Simulation summary

Crystal	Case	Theory	Remark	Mean cation Bader charge in cation layer 1 (counted from the surface, mean of both faces) [e]	Mean cation Bader charge in cation layer 2 (counted from the surface, mean of both faces) [e]	Mean cation Bader charge in cation layer 3 (counted from the surface, mean of both faces) [e]
freestanding (100)-oriented HfO2 thin film 6 cation layers thick, cut from the ferroelectric orthorhombic Pca2_1 phase	polar axis c, with 2 × (O added as a peroxide) on each face per 25 Å² cell	r2SCAN+rVV10	not checked against measurements	2.59	2.66	2.66